{"formula": "TaNbCo₂Si₂", "sg": "P-4m2", "case": "(001) in-plane biaxial strain of +0.75%", "xc": "PBEsol", "volume [Å³/atom]": 14.6}
{"formula": "MgZn2Hg2Te5", "sg": "Imm2", "xc": "r2SCAN+rVV10", "electron effective mass [m_e]": 0.07}
{"formula": "RaIn₂H₆", "sg": "R3m", "xc": "PBEsol+SOC", "remark": "doubtful: it includes the strain energy of another functional's geometry", "formation energy [eV/atom]": 0.10}
{"formula": "NaHClBr", "sg": "Cm", "case": "(100) in-plane biaxial strain of +0.75%", "xc": "PBEsol", "lowest optical phonon at the zone centre (negative if imaginary) [cm⁻¹]": 72.02, "mean electronic relative permittivity": 2.578, "long-wavelength refractive index (mean over directions)": 1.605}
{"formula": "Li2CdSiSe2STe", "sg": "Cm", "case": "+2.4% biaxial strain in the (001) plane, other dimensions held", "xc": "HSE06", "calculated band gap [eV]": 2.30}
{"formula": "Rb₂Li₂ThO₄", "sg": "C2/m", "case": "(010) in-plane biaxial strain of +0.75%", "xc": "PBEsol", "lowest optical phonon at the zone centre (negative if imaginary) [cm⁻¹]": 39.58, "mean electronic relative permittivity": 3.467, "long-wavelength refractive index (mean over directions)": 1.862}
{"formula": "GaAl₂As₂Sb", "sg": "Pm", "xc": "MACE-MPA-0 (machine-learned potential)", "lowest optical phonon at the zone centre (negative if imaginary) [cm⁻¹]": 47.50}
{"formula": "TiSi₃C₄", "sg": "Pmm2", "case": "+1% biaxial (001) strain at constant perpendicular cell length", "xc": "GFN1-xTB (tight binding)", "energy relative to the unstrained cell [meV/atom]": 2.902, "mean in-plane stress, positive in tension [GPa]": 4.021}
{"formula": "HfTiMoCu", "sg": "P4mm", "xc": "PBEsol", "formation energy [eV/atom]": -0.13}
{"formula": "Y2NiAuC", "sg": "P4/mmm", "xc": "MACE-MPA-0 (machine-learned potential)", "formation energy [eV/atom]": -0.59}
{"formula": "TiCrC₂", "sg": "R3m", "xc": "r²SCAN", "remark": "without LO-TO splitting", "highest zone-center phonon [cm-1]": 715}
{"formula": "CsOsF₆", "sg": "R-3m", "xc": "WC", "largest spin moment on one atom [μB]": 1.955}
{"formula": "NaScSe₂", "sg": "P-3m1", "xc": "r²SCAN", "volume [Å³/atom]": 23.2}
{"formula": "Sc3AsS2Se4", "sg": "Cm", "xc": "r2SCAN+SOC", "remark": "doubtful: it includes the strain energy of another functional's geometry", "formation energy [eV/atom]": -1.55}
{"formula": "Sr2CN2F2", "sg": "P-3m1", "xc": "B1WC", "calculated smallest direct gap [eV]": 5.107}
{"formula": "FeCo3Ni2", "sg": "P2/m", "xc": "PET-OMat-S (machine-learned potential)", "volume [Å³/atom]": 11.0}